Simulation summary

* InGaPSb (space group P3m1): DFT-LDA heat of formation -0.11 eV per atom
* TaCu (space group P4/mmm): DFT (PBEsol) heat of formation 0.12 eV per atom
* HfV2W3 (space group Cmmm): r2SCAN meta-GGA (remark: doubtful: it includes the strain energy of another functional's geometry) heat of formation 0.08 eV per atom
* KScFe2O4 (space group P4/mmm): DFT (PBE) heat of formation -1.83 eV per atom
* BiSbTe3 (space group Immm): TPSS (remark: doubtful: it includes the strain energy of another functional's geometry) heat of formation -0.03 eV per atom
* Ge3Si3N8 (space group R-3m): PBE+D3(BJ) (remark: doubtful: it includes the strain energy of another functional's geometry) heat of formation -0.73 eV per atom
* Ir4NiSi10 (space group I4/m): DFT (PBE) heat of formation -0.49 eV per atom
* HfTaMoSi6 (space group P2): PBE+rVV10L (remark: doubtful: it includes the strain energy of another functional's geometry) heat of formation -0.50 eV per atom